Computed values

Compound	Case	Theory	Result
PhEt adsorbed on α-cristobalite SiO2(101) with 4.9 single silanols per nm²	coverage 0.61 per nm², intact	r²SCAN+rVV10	shortest nonbonded distance from adsorbate C to surface H 2.24 Å
CNMe adsorbed on hydroxylated α-Al2O3(0001), with 15.3 bridging OH per nm²	coverage 0.73 per nm², intact	r²SCAN+rVV10	shortest nonbonded distance from adsorbate C to surface H 2.25 Å; largest change in C-H bond length on adsorption 0.006 Å; largest change in C-N bond length on adsorption 0.003 Å